According to GGA-PBEsol, a neutral vacancy on the Fe sublattice in marcasite iron ditelluride (supercell of 24 atoms, under tellurium-rich conditions) has an E_f of 0.68 eV.
According to PBE+D3(BJ), a neutral vacancy on the Se sublattice in Mo₃TaS₆Se₂ (Imm2) (24-atom simulation cell, with respect to the elemental phases) has an E_f of 3.00 eV.
According to GGA-PBE, a neutral Al vacancy in Ti6AlTlN2 (Fm-3m) (40-atom cell, from the pure elements) has an E_f of 2.59 eV.
According to GGA-PBEsol, a neutral vacancy on the P sublattice (next to 3 Al and 1 Ga) in AlGaP₂ (R3m) (28-atom simulation cell, with respect to the elemental phases) has an E_f of 3.95 eV.